- Mo8NbTa (P4/m), 1/1 SL: LDA DOS within ~0.4 eV of E_F 0.547 states/eV per atom
- Mn2Ga2Se5, sheet, two layers, turned 180°, Se over a deeper Se: HSE net spin moment 1.11 μB/atom
- GaInSSe2, two-dimensional crystal, bilayer, 180° twist, Se on top of In: LAK (remark: doubtful: the k-mesh, or the interpolation on it, may be too coarse) work function 3.70 eV
- Rb2AlGaS4 (C2), 1 + 1 superlattice: r²SCAN volume per atom 31.8 A^3/atom
- CoCr2B2 (Immm): r²SCAN DOS within ~0.4 eV of E_F 0.721 states/eV per atom
- GaZnTi (P6_3/mmc): HSE B_0 121 GPa
- Ba2CuZn4Ge3 (P-4m2): GGA-PBEsol volume per atom 20.5 A^3/atom
- NiHfGe (P-6m2): LDA volume per atom 14.6 A^3/atom